Simulation summary

With DFT-r2SCAN, we obtain for V migration by the interstitial mechanism in Ti5Si3 (space group P63/mcm) a magnetic moment of the vanadium atom in the minimum-energy configuration of 0 μB, a relaxation volume Ω_rel of the lowest-energy state of 13.2 Å^3, a shortest V-Ti distance in the lowest-energy state of 2.44 Å and a shortest V-Si distance in the lowest-energy state of 3.15 Å. Calculations on a vanadium interstitial in Ti₂N (dititanium nitride) (space group P4₂/mnm) with DFT-r2SCAN yield a local magnetic moment on V of 0 μB, a relaxation volume of 10.5 Å^3, a minimum V-Ti distance of 1.95 Å and a minimum V-N distance of 2.18 Å. Calculations on interstitial V in WSi2 (space group I4/mmm) with DFT-r2SCAN yield a local magnetic moment on V of 0 μB, a relaxation volume of 22.9 Å^3, a minimum V-Si distance of 2.27 Å and a minimum V-W distance of 2.42 Å. With RPBE on r2SCAN geometries, we obtain for V on Si's site in NiSi (space group Pnma) a local magnetic moment on V of 1.55 μB.